compound; space group; case; method; remark; result
solid Fe(C8H7F3NOS)2(OtBu) (C8H7F3NOS has SMILES Cc1nc(C=C([O-])C(F)(F)F)sc1C); -; P1̄ phase, molecular solid, 2 formula units in each primitive cell; rev-vdW-DF2; "this method missed its lab check on differences between like compounds; probably too high, as the crystal has no thermal expansion or disorder; a very soft mode may overstate the entropy and pressure"; molar sublimation entropy Δ_subS_m(298 K, 1 bar) 295 J/(mol K)
aluminum antimonide; F4̄3m; struck Al lattice atom, 144-atom simulation box at 0 K, individual trajectory at recoil energy 9.95 eV, 4 bonded Sb neighbours, impulse along [-1 1 0.2] at 43° to the direction towards one of them, Al atom 4.3 Å forward along the recoil axis and 0.6 Å off it; r²SCAN molecular dynamics; -; "potential energy increase ΔU with respect to the ideal lattice after 36.41 fs 3.63 eV; potential energy increase ΔU with respect to the ideal lattice after 54.12 fs 5.56 eV; potential energy increase ΔU with respect to the ideal lattice after 82.91 fs 6.44 eV; potential energy increase ΔU with respect to the ideal lattice after 122.26 fs 6.94 eV; potential energy increase ΔU with respect to the ideal lattice after 179.82 fs 8.22 eV; potential energy increase ΔU with respect to the ideal lattice after 272.34 fs 7.67 eV"
TaAl3; I4/mmm; D022 structure, in shear on (110) along [1-10], other stresses relaxed; RPBE; past the first instability in r2SCAN; "true (Cauchy) shear stress when sheared by 17.5% 9.62 GPa; true (Cauchy) shear stress when sheared by 19.2% 9.56 GPa; true (Cauchy) shear stress when sheared by 21% 9.09 GPa"
bare Al(111); -; ordered monolayer of the phosphonic acid C12H24F3O3P (R-PO(OH)2 → RPO3H* + ½ H2, R = 12,12,12-trifluorododecyl), 4.84 molecules per nm², 1 per cell; rev-vdW-DF2; this kind of calculation missed its lab check; film thickness from the topmost atom of the uncoated substrate to the topmost atom of the monolayer, ignoring hydrogen 17.2 Å
palladium silicide; P6̄2m; Ta diffusion by exchange with a vacancy, Pd-site species + V_Pd pair, chemical-potential range cut off by elemental precipitation or spontaneous vacancies, stability against other compounds not imposed; r²SCAN; "this method missed its lab check; diffusion in real samples may be far faster"; "diffusion activation energy at the equilibrium vacancy concentration under Pd-rich conditions 3.12 eV; diffusion activation energy at the equilibrium vacancy concentration under Si-rich conditions 2.09 eV"
clean (1̄11) face of HfO₂ in the monoclinic phase; -; "O atom (bonded to C; 5.4 Å above the adsorbate-free surface's top heavy atom) of intact adsorbed W(CO)6, adsorption density 0.76 nm⁻²"; r²SCAN+rVV10; -; bond length d(O-C) 1.15 Å
clean Pt(111); -; ordered monolayer of the carboxylic acid C12H24O3 (R-COOH → RCOO* + ½ H2, R = 11-hydroxyundecyl), areal density 3.75 nm⁻², 1-molecule supercell; optB88-vdW on rev-vdW-DF2 geometries; "not checked against measurements; noisy by about 0.05 eV"; work function of the unfunctionalized surface 6.00 eV
the gas-phase protolysis WCl6 + PH3 → W(PH2)Cl5 + HCl; -; -; transition-state theory with Eckart tunneling on PBE0-D3(BJ)//ωB97X-D3(BJ); the same calculation in ωB97M-V missed its lab check on rates; "decadic logarithm of the reaction rate constant in cm³ per molecule per second at 100 °C in the high-pressure limit -29.2; decadic logarithm of the reaction rate constant in cm³ per molecule per second at 200 °C in the high-pressure limit -25.8; decadic logarithm of the reaction rate constant in cm³ per molecule per second at 300 °C in the high-pressure limit -23.4; decadic logarithm of the reaction rate constant in cm³ per molecule per second at 400 °C in the high-pressure limit -21.8"
zinc(II) selenide; F4̄3m; Zn-site Cu at a perfect (undissociated) screw dislocation, 1/2⟨110⟩ Burgers vector, ⟨110⟩ line direction, most stable core configuration found, defect spacing 16.0 Å along the line; r²SCAN; this method missed its lab check in Si; "binding energy to the dislocation in charge state -1 (positive = attractive) 0.24 eV; binding energy to the dislocation in charge state 0 (positive = attractive) 0.41 eV"
clean Co(0001); -; "O atom (bonded to C, and to Co of the surface; one of 3 alike) of intact adsorbed W(CO)6, adsorption density 1.19 nm⁻²"; PBEsol ΔSCF on r²SCAN+rVV10 geometries; "its lab check passed, but had no case like this; at best metastable, as a reacted form is lower"; O 1s core-level binding energy relative to EF (calibrated against one experimental peak) 531.39 eV
molybdenum; Im3̄m; interstitial-substitutional N-S pair (S on the Mo site), 108-site cell, 2.84 Å separation, no common host neighbours, N with 5 Mo neighbours; RPBE on rescaled r²SCAN geometries; "not checked against measurements; the interaction reaches far, so further shells and periodic images may matter"; pair binding energy (positive when binding is favorable) 0.610 eV
a-InGaO (In:Ga = 2:1); -; "O atom (bonded to 1 In and 3 Ga; to 1 In and 2 Ga without the defect; 1.59 Å from the defect) at an O vacancy (charge +2; the missing O was bonded to 2 In and 2 Ga; nearest metals In at 1.8 Å, Ga at 2.1 Å, In at 2.2 Å, Ga at 2.6 Å and Ga at 3.4 Å)"; HSE06 on r²SCAN geometries; "such values missed their lab check; a learned potential made the glass; includes a lasting rearrangement of the glass; the sign means little, as η is near 1"; ¹⁷O quadrupole coupling C_Q (eQV_zz/h) 3.95 MHz
cation-codoped polar orthorhombic HfO₂ containing Y (6.25% of cation sites) and Nb (6.25% of cation sites); -; (001) film, equibiaxial strain +2%, one SQS realization (Hf₂₈Y₂Nb₂O₆₄), lowest unconstrained path found for polarization switching in 32 f.u.; PBEsol; "not checked against measurements; the path passes a structure below both polar states; its saddle is one of uniform reversal"; activation barrier for ferroelectric switching 9.9 meV per formula unit
otherwise clean GaP(001)-2×4 with mixed dimers; -; reaction Cl* + H* → HCl(g) (recombinative desorption) at the two atoms of one dimer (Ga-Cl and P-H), cell area 2.36 nm²; r²SCAN+rVV10; not checked against measurements; energy of the separated products relative to the initial state 1.71 eV
SiH2I adsorbed on Ni-terminated δ-Ni2Si(100) (axes b < a < c) precovered with 5.7 I per nm²; -; 1.05 nm² cell; rev-vdW-DF2; "this method missed its lab check on clean surfaces; an adsorbed state may be short-lived"; formation energy referenced to gas-phase SiH₄, HI and H₂ -1.54 eV
α-quartz SiO₂(101̄0) with a vicinal silanol density of 7.6 nm⁻²; -; "etch step (*O)SiF3 + HF(g) → *OH + SiF4(g) (HF breaking the last Si-O back bond; once the site has reacted with 2 HF), cell area 1.31 nm²"; transition-state theory on HSE06-D3(BJ)//r²SCAN+rVV10 with a ωB97M-V cluster correction; r2SCAN+rVV10 missed its lab check on barriers; "log10 of the reaction rate per free site in s⁻¹ from the gas phase at 1 Torr and 25 °C -10.9; log10 of the reaction rate per free site in s⁻¹ from the gas phase at 1 Torr and 250 °C -5.4; log10 of the reaction rate per free site in s⁻¹ from the gas phase at 1 Torr and 600 °C -2.4; log10 of the forward rate constant (s⁻¹) at 25 °C, starting from the adsorbed reactant -9.4; log10 of the forward rate constant (s⁻¹) at 250 °C, starting from the adsorbed reactant -0.1; log10 of the forward rate constant (s⁻¹) at 600 °C, starting from the adsorbed reactant 4.8"